We ran r²SCAN+rVV10 on silicon-alloyed rutile TiO2 containing 1 Si in place of Ti per 8 formula units ((110) film coherently strained to IrO2, space group Cm, axes of the ideal rutile cell with a ≤ b) (remark: this method missed its lab check; for one orientation of the dopants; the cell is polar, so this may be a frozen ferroelectric's response; r2SCAN+rVV10 missed a lab check of how strain shifts anatase's soft mode; undoped rutile TiO2 comes out much too soft) and found that its soft-mode frequency along the a axis is 136 cm⁻¹, its soft-mode wavenumber along b is 136 cm⁻¹, its c-axis soft-mode frequency is 214 cm⁻¹, its a-axis soft-mode contribution normalized to the a-axis ionic dielectric constant is 0.15, its soft-mode fraction of the ionic dielectric constant along b is 0.15 and its soft-mode share of the c-axis lattice permittivity is 0.10.
We ran transition-state theory with Eckart tunneling on r²SCAN-D4//ωB97X-D3(BJ) on the gas-phase reaction HfCp2Cl2 + SiH3OH → Hf(OSiH3)Cp2Cl + HCl (second reactant: a molecular model of a lone silanol, in its smallest model; surface modeled: silica) (remark: not checked against measurements) and found that its log10 of the high-pressure-limit rate constant (cm³ molecule⁻¹ s⁻¹) at 100 °C is -15.6, its log10 of the high-pressure-limit rate constant (cm³ molecule⁻¹ s⁻¹) at 200 °C is -15.5, its log10 of the high-pressure-limit rate constant (cm³ molecule⁻¹ s⁻¹) at 300 °C is -15.4 and its log10 of the high-pressure-limit rate constant (cm³ molecule⁻¹ s⁻¹) at 400 °C is -15.3.
We ran transition-state theory on rev-vdW-DF2//r²SCAN+rVV10 on the reaction [C11H19O2]* + HfCl4 → Cl* + [C11H19O2]HfCl3 at a full inhibitor layer of 2,2,6,6-tetramethyl-3,5-heptanedione (enol) (bound by Hthd + OH* → C11H19O2* + H2O; 1.4 per nm²) on amorphous SiO2 with 4.1 OH per nm² (1.45 nm² cell, gas at 10 Pa) (remark: not checked against measurements; an unconfirmed saddle; one patch of a glass that a learned potential made; the reference layer relaxed to a lower form; the slab has a lower form; with estimated vibrations) and found that its log k (base 10, k in s⁻¹) for the surface reaction from the adsorbed state at 250 °C is -9.2.
We ran CCSD(T) with measured sublimation enthalpies on the reaction 1/2 [RhCl(PF3)2]2(g) + 1/6 SiH4(g) → Rh(s) + 2 PF3(g) + 1/6 SiCl2(g) + 2/3 HCl(g) and found that its ΔH_rxn(298 K) is 0.92 eV.